{"compound": "gaseous YH(NMe2)2⁺", "system": "doublet, cation of: bis(dimethylamido)hydridoyttrium", "method": "ωB97X-D3(BJ)", "Y–H distance (center to ligand) [angstrom]": 1.958, "distance from the Y centre to the nearest ligand N atom [angstrom]": 2.051, "longest Y–N distance from the central atom to a ligand [angstrom]": 2.371, "narrowest H–Y–N angle [degrees]": 104, "largest ∠H–Y–N [degrees]": 117, "∠N–Y–N [degrees]": 101}